When orthorhombic PbRbCsBrI3 (space group Imm2) is calculated with optB88-vdW, the mean electron effective mass is 0.22 electron masses.
We ran DFT-PBEsol on rhombohedral IrNaS2 (space group R-3m) and found that its volume is 21.2 Å³ per atom.
We ran DFT-PBEsol on NbRuIrCo (space group Pmmm) and found that its density of states within about 0.2 eV of the Fermi level is 0.831 states/eV per atom, its mean Fermi velocity is 4.123 10⁵ m/s, its shear modulus (Hill average) is 162.1 GPa, its Young's modulus (Hill average) is 411.9 GPa, its Drude plasma energy (mean over directions) is 5.748 eV and its resistivity times mean free path, ρλ (mean over directions) is 7.240 10⁻¹⁶ Ω m².
We ran DFT-PBEsol on tetragonal CdAs2 (space group I4122) (-3% biaxial strain in the (110) plane) (remark: without LO-TO splitting) and found that its highest zone-center phonon frequency is 261 cm⁻¹.
When orthorhombic Al2PtRu (space group Pmmm) is calculated with DFT-PBEsol, the formation energy is -0.90 eV per atom.
We ran DFT-PBEsol on LuYO4 (space group Cm) and found that its formation energy is -3.03 eV per atom.
We ran MACE-MPA-0+D3(BJ) (machine-learned potential) on trigonal Zn3HgCd2Se6 (space group P3m1) and found that its elastic constant C44 is 12.46 GPa, its Poisson's ratio (Hill average) is 0.365, its longitudinal speed of sound in a polycrystal is 3.551 km/s, its transverse speed of sound in a polycrystal is 1.638 km/s and its elastic Debye temperature is 186.0 K.
We ran r²SCAN+rVV10 on PbSH2 (space group Cm) (remark: doubtful: it relaxed to a cell whose proportions differ from the given one's by over 8%) and found that its lowest optical phonon at the zone centre (negative if imaginary) is -92.76 cm⁻¹.
We ran revTPSS on Tl2Au2Se3S (space group Amm2) (+2.4% uniaxial strain along [010]) and found that its density of states within about 0.2 eV of the Fermi level is 0.059 states/eV per atom.
When D019 Ir3Mo (-1.2% biaxial strain in the (11-20) plane) is calculated with PET-MAD-S 1.6 (machine-learned potential) (remark: without LO-TO splitting), the highest zone-center phonon frequency is 221 cm⁻¹.
When rhombohedral ZnGeSe2 (space group R3m) is calculated with r²SCAN+rVV10 (remark: doubtful), the mean electron effective mass is 0.28 electron masses.
We ran DFT-HSE06 on tetragonal BiZrLi (space group P4/nmm) (on the lattice of ScZrBi) and found that its density of states within about 0.2 eV of the Fermi level is 0.609 states/eV per atom.
We ran DFT-r2SCAN on TiPtAl2 (space group P4/mmm) and found that its formation energy is -0.84 eV per atom.
We ran EAM (force field) on Ta2FeMo2Ni (space group C2/m) and found that its transverse speed of sound in a polycrystal is 2.391 km/s and its elastic Debye temperature is 322.6 K.
When orthorhombic TiO2 (space group Pmn21) (on the lattice of HfO2) is calculated with DD-RSH-CAM+SOC, the computed band gap is 4.00 eV. When unstrained TiO2 (anatase, I41/amd) is measured, the band gap is 3.28 eV (commercial powder, 9 m2/g).
We ran EV93 on trigonal Zn5CaTe6 (space group P3m1) and found that its computed band gap is 1.66 eV.
We ran SOGGA on NaCl-type CrC (+1.6% biaxial strain in the (110) plane) (remark: without LO-TO splitting) and found that its highest zone-center phonon frequency is 509 cm⁻¹.
We ran DFT-r2SCAN on MoSe3 (space group P6322) (remark: doubtful: the cell's symmetry or starting geometry may have kept it from a lower structure; without LO-TO splitting) and found that its highest zone-center phonon frequency is 277 cm⁻¹.
We ran MS2 on trigonal InKO2 (space group P-3m1) (remark: doubtful) and found that its hole mass (harmonic mean over directions) is 1.509 m_e.
We ran SG4 on monoclinic Al2Ga2P3Sb (space group C2) and found that its computed band gap is 0.90 eV.
We ran MS-PBEl on tetragonal AlInP2 (space group I-42d) and found that its volume is 23.3 Å³ per atom.
When YRhInAl4 (space group P4/mmm) is calculated with DFT-r2SCAN, the density of states within about 0.2 eV of the Fermi level is 0.239 states/eV per atom.
When Cs2SnBrCl3I2 (space group Fmm2) is calculated with DFT (LDA), the volume is 33.2 Å³ per atom.
We ran DFT-HSE06 on Na2YbCl4 (space group I4/mmm) and found that its computed band gap is 1.97 eV.
We ran BLYP on Sc3VO6 (space group R3) (remark: doubtful: it includes the strain energy of another functional's geometry) and found that its formation energy is -3.42 eV per atom.
We ran DD-RSH-CAM on monoclinic CdZnMg4S6 (space group C2/m) (at 10 GPa) and found that its computed band gap is 3.34 eV.
When tetragonal Au4HfSc (space group P4/mmm) is calculated with PET-MAD-S 1.6 (machine-learned potential), the elastic constant C44 is 51.31 GPa and the Poisson's ratio (Hill average) is 0.352.
When orthorhombic BaSi2 (space group Pnma) (+0.8% biaxial strain in the (010) plane) is calculated with DFT-r2SCAN (remark: doubtful), the mean electronic relative permittivity is 10.11 and the long-wavelength refractive index (mean over directions) is 3.180.
We ran r²SCAN+D3(BJ) on monoclinic HSbS2 (space group C2/m) (remark: without LO-TO splitting) and found that its highest zone-center phonon frequency is 2606 cm⁻¹.
We ran SCAN on LaCaNiCu (space group Amm2) (remark: doubtful: it includes the strain energy of another functional's geometry) and found that its formation energy is -0.20 eV per atom.
We ran DFT-PBEsol on stannite ZnCu2SiTe4 (space group I-42m) (+0.75% uniaxial strain along [110]) (remark: without LO-TO splitting) and found that its highest zone-center phonon frequency is 343 cm⁻¹.
We ran BEEF-vdW on tetragonal CoNbGe (space group P4/nmm) and found that its computed band gap is 0.00 eV.